Calculated properties

With r2SCAN, we obtain for Ba3Si4C2 in Ibam a calculated band gap of 0.76 eV.

With r2SCAN, we obtain for the (103) face of LaNiSi (lanthanum nickel silicide) in I41md (spin-unpolarized) a surface energy per unit area of 1.30 J/m².

Calculations on GeNiO7Si2 in P1 with r²SCAN+U yield a volume per atom of 10.2 Å³ per atom.

With r²SCAN+rVV10, we obtain for chalcopyrite As2BeGe(213) (remark: may be polar) a surface energy per unit area of 1.21 J/m².

With r²SCAN+rVV10, we obtain for SnF3 (tin fluoride) in R-3c a net magnetic moment μ of 0.00 μB per atom.

Calculations on HfTa6Fe8Sb7 (hafnium tantalum iron antimonide) in R3 with r2SCAN yield a density ρ of 11.44 g/cm^3, a signed distance to the hull of all other phases (positive above) of 75 meV atom⁻¹ and an atomization energy per atom of 5.10 eV per atom.

Calculations on tristrontium uranate in P21/c (temperature: 600) with Boltzmann equation in PET-OMat, on a structure that the potential relaxed and DFT didn't yield an average phonon broadening relative to mode frequency at 600 K from the BTE with a machine-learning force field of 15.00 %.

Calculations on Al2As5CuSi2 in P1 with r2SCAN yield an ε_elec from r2SCAN of 11.40.

Calculations on Li2Ca3N6 (lithium calcium nitride) in P63/mcm with r2SCAN yield a ΔHf of -0.56 eV per atom.

With SCAN, we obtain for BaSr4Ti8Sn3O24 in Pmm2 a density ρ of 5.11 g/cm^3.

With r²SCAN+rVV10, we obtain for CrH2O4V in C2/m a volume per atom of 8.8 Å³ per atom.

With r2SCAN, we obtain for TlBiO2 (thallium bismuth oxide) in Pm a density ρ of 9.04 g/cm^3, a signed distance to the hull of all other phases (positive above) of 87 meV atom⁻¹ and an atomization energy per atom of 3.47 eV per atom.

Calculations on CaZnSb2 (calcium zinc antimonide) in I4/mmm with r2SCAN yield a density ρ of 5.60 g/cm^3, a signed distance to the hull of all other phases (positive above) of 33 meV atom⁻¹, an atomization energy per atom of 2.77 eV per atom and a D(EF) of 0.14 per eV per atom.

With phonons alone in r²SCAN, at 300 K, we obtain for Mg2HfIr2Cu intermetallic in P4/mmm an electron λ_mfp (300 K, r2SCAN) of 21.2 nm.

With r2SCAN, we obtain for LaAuO2 (lanthanum gold oxide) in P2/c a shear elastic modulus of 32 GPa and a Young's modulus of 88 GPa.

With r2SCAN, we obtain for KYCd2Te4 (potassium yttrium cadmium telluride) in P-3m1 an ε_elec from r2SCAN of 6.48.